First-principles data

Within HSE06-D3//r2SCAN+rVV10, H2S adsorbed on OH-terminated Si(111), with one OH on each top Si atom (coverage 0.87 per nm², intact) (remark: not checked against measurements; an idealized termination) is found to have an adsorption energy, negative when adsorption is favourable of -0.48 eV.
Within r2SCAN+rVV10, an Ti(0001) substrate with a pseudomorphic Co coating (2 monolayers) (remark: the slab's magnetism may be an artefact) is found to have a surface work function of 4.26 eV, a nearest-neighbour distance between first-layer atoms and substrate Ti atoms of 2.51 Å, a size of the outermost atomic layer's Hirshfeld spin moment, per atom of 2.09 Bohr magnetons and a first moment of the top layer's d-projected DOS relative to EF of -1.76 eV.
Within HSE06 ΔSCF on r2SCAN geometries, an In atom (with a share of the trapped electrons; neighbours O at 2.08, 2.11 and 2.21 Å; nearest metal Ga at 2.74 Å; 1.24 Å from the defect) at an O vacancy (charge 0; the missing O was bonded to 1 In, 2 Ga and 1 Zn; nearest metals In at 1.2 Å, Ga at 1.7 Å, Ga at 2.3 Å, Zn at 2.6 Å and In at 3.6 Å) in a-InGaZnO4 obtained at a quenching rate of 270 K ps⁻¹ (remark: not checked against measurements; a learned potential made the glass) is found to have an EB(In 3d) − ⟨EB(In 3d, defect-free film)⟩ of -0.23 eV.
Within DD-r2SCAN, Si on Hf's site in monoclinic HfO2 (P21/c) (in its lowest form at each charge) (remark: the supercell may bias an open shell's anisotropy; not checked against measurements) is found to have a P_min (q = -1, EF at VBM), lowest principal value of the elastic dipole tensor Pij (P > 0 for expansion) of -0.5 eV, a second-largest principal value of the elastic dipole tensor Pij at q = -1 with the Fermi level at the valence band edge (positive sign for expansion) of 6.4 eV and a largest principal value of the elastic dipole tensor in charge state -1 with the Fermi level at the VBM (positive for lattice expansion) of 9.3 eV.